{"compound": "Zr2Cu2SiGeP2", "space_group": "P21/m", "system": "2 + 2 superlattice", "method": "r2SCAN", "Si–neighbour distance averaged over the 8 closest atoms [Å]": 2.676, "Ge–neighbour distance averaged over the 8 closest atoms [Å]": 2.714}